We ran r²SCAN molecular dynamics on the recoil ejection of HfF5 from the surface of a-HfO2, initially bare, with O swapped for 2 F at 5.0 nm⁻² (kick along the outward normal to the group HfF5 as a whole with ligands that it shared with its neighbours, which has 1 Hf-F and 4 F-Hf bonds to the surface and whose Hf lies 1.87 Å below the highest atom, 1.19 nm² cell at 0 K, one trajectory after a recoil of 13.05 eV) (remark: a learned potential made the glass) and found that its gain in potential energy (at 17.03 fs) is 1.72 eV, its gain in potential energy (at 38.03 fs) is 3.35 eV, its gain in potential energy (at 59.03 fs) is 4.55 eV, its gain in potential energy (at 82.43 fs) is 5.67 eV, its gain in potential energy (at 106.57 fs) is 6.26 eV and its gain in potential energy (at 130.6 fs) is 6.41 eV.

When the recoil ejection of F from the surface of Si(110) with one Si-H bond per outermost atom, of which 4.8 per nm² are converted to Si-F (kick along the outward normal to the F atom, which has 1 F-Si bond to the surface and lies 0.01 Å below the highest atom, 1.25 nm² cell at 0 K, one trajectory after a recoil of 7.096 eV) is calculated with r²SCAN molecular dynamics, the gain in potential energy (at 6.57 fs) is 1.31 eV, the gain in potential energy (at 14.18 fs) is 2.89 eV, the gain in potential energy (at 23.05 fs) is 4.06 eV, the gain in potential energy (at 33.55 fs) is 4.91 eV, the gain in potential energy (at 47.05 fs) is 5.57 eV and the gain in potential energy (at 63.55 fs) is 5.87 eV.